DFT results

Calculations on BaAg2CuF6 (space group P21/c) with r²SCAN+U yield an E_hull of 79 meV per atom and a density ρ of 5.67 g/cm^3.

With r²SCAN+rVV10, we obtain for CsAsSe2 (space group P21/c) a cesium 5p occupation number per atom of 6.0, an occupied Cs 5p band center relative to the valence band maximum of -7.98 eV, an arsenic 4s occupation number per atom of 1.8, an occupied As 4s band center relative to the valence band maximum of -10.48 eV, an arsenic 4p occupation number per atom of 2.9 and a selenium 4p occupation number per atom of 4.6.

With r²SCAN, we obtain for Ba3MoO6 (space group P21/c) a mh* (∥ b) of 3.6 m0, a hole effective mass mh* at 14° from the (001) normal of 4.9 m0 and a valence-band hole effective mass at an angle of 14° to a of 7.9 m0.

Calculations on SrCaGe (space group Pnma) with r²SCAN yield a germanium 4s occupation number per atom of 1.7, an occupied Ge 4s band center relative to the valence band maximum of -7.20 eV, a germanium 4p occupation number per atom of 4.5 and an occupied Ge 4p band center relative to the valence band maximum of -0.90 eV.